Computed values

GGA-PBEsol run on Mg3ZnO4 (Cmmm), -3% biaxial strain in the (001) plane, other dimensions held (remark: without LO-TO splitting) finished: top zone-centre optical mode = 603 1/cm
LDA run on CdI2-type hafnium(IV) sulfide finished: theoretical band gap E_g = 0.6 eV [experiment: band gap 1.96 eV]